formula, system, method, remark, result
interstitial hydrogen near the interface between HfO2 and Si(001), "0.8 Å into the amorphous HfO2 from interface 2, the lower (001) face of Si against HfO2, bonded to 1 O at charge +1, bonded to 2 Hf at charge -1", hybrid DFT (HSE06), one site in one model; one charge is only metastable; its rebonding leaves an atom further out short of a bond; this method missed its lab check; includes rebonding, "defect level for the vertical transition from charge 0 to +1, measured from the silicon valence band edge -0.24 eV; E(q = +1, geometry of q = 0) − E(q = +1, relaxed geometry) 2.35 eV; 1D configuration coordinate offset ΔQ, charge states +1/0 8.7 amu^½ Å"
silicon monovacancy near the interface of Si3N4 with the (111) face of silicon, "3.7 Å into Si from interface 1, 4-fold Si-coordinated site", hybrid DFT (HSE06), one site in one model; the defect moves or rebonds away from this site; this method missed its lab check, "defect level for the vertical transition from charge 0 to -1, measured from the silicon valence band edge 1.10 eV; E(q = -1, geometry of q = 0) − E(q = -1, relaxed geometry) 0.19 eV; defect level for the vertical transition from charge -1 to 0, measured from the silicon valence band edge 0.74 eV; E(q = 0, geometry of q = -1) − E(q = 0, relaxed geometry) 0.18 eV; 1D configuration coordinate offset ΔQ, charge states 0/-1 2.1 amu^½ Å"